Calculated properties

With HSE06 on r2SCAN geometries, we obtain for an In atom (bonded to 5 O; 3.87 Å from the defect) at interstitial H (charge -1; as H on metal; nearest metals Zn at 1.5 Å, Ga at 2.1 Å, In at 2.6 Å, In at 3.2 Å and Ga at 3.5 Å) in a-In–Ga–Zn–O with cation ratio In:Ga:Zn = 2:1:1 (remark: such values missed their lab check, which had only other elements; a learned potential made the glass; usually not the lowest form at this charge) a ¹¹⁵In quadrupolar coupling constant C_Q of -183 MHz.
With HSE06 on r2SCAN geometries, we obtain for an In atom (bonded to 5 O; 2.10 Å from the defect) at an O vacancy (charge +2; the missing O was bonded to 1 In, 1 Ga and 1 Zn; nearest metals In at 2.1 Å, Zn at 2.2 Å, Ga at 2.4 Å, Zn at 2.9 Å and Zn at 3.0 Å) in InGaZnO4 (amorphous) (remark: such values missed their lab check, which had only other elements; a learned potential made the glass) a ¹¹⁵In quadrupolar coupling constant C_Q of -230 MHz.
With LAK on r2SCAN geometries, we obtain for an In atom (bonded to 5 O at 2.02 to 2.48 Å) in a-In–Ga–Zn–O with cation ratio In:Ga:Zn = 3:1:1 (quenched structure 4, no defects) (remark: such values missed their lab check, which had only other elements; a learned potential made the glass) a ¹¹⁵In quadrupolar coupling constant C_Q of -259 MHz.
With HSE06 on r2SCAN geometries, we obtain for an In atom (bonded to 6 O at 2.14 to 2.44 Å) in amorphous In-Ga oxide (In:Ga = 2:1) (defect-free, quenched sample 2) (remark: such values missed their lab check, which had only other elements; a learned potential made the glass; the sign means little, as η is near 1) a ¹¹⁵In quadrupolar coupling constant C_Q of 210 MHz.